Simulation summary

Compound & Symmetry & System & Functional & Remark & Isotropic ¹⁷⁷Hf hyperfine coupling a [MHz] & Axial ¹⁷⁷Hf hyperfine coupling b (A∥ = a + 2b) [MHz] \\
\hline
HfO2 & Pca21 & C on O's site, charge +1, spin 1/2, on the O site with 4 Hf at a mean 2.18 Å, about C1 symmetry, nucleus: Hf with 6 O at 2.05 to 2.25 Å and 1 C at 2.36 Å, 2.36 Å from the atom with the most spin & PBEsol on HSE06 geometries & the electron may be partly the host's own; the isotropic part lacks core polarization & 72.2 & 7.81 \\